Calculated properties

Calculations on an O atom (bonded to 1 In and 3 Zn; 3.34 Å from the defect) at an O vacancy (charge 0; the missing O was bonded to 3 In and 1 Zn; nearest metals In at 2.0 Å, In at 2.0 Å, In at 2.7 Å, Zn at 2.7 Å and Zn at 2.9 Å) in amorphous oxide of In and Zn in the atomic ratio 1:3 with r²SCAN (remark: such values missed their lab check; a learned potential made the glass; it may ionize in a larger cell) yield a ¹⁷O C_Q of -2.39 MHz and an asymmetry η_Q of the quadrupole coupling tensor of 0.51.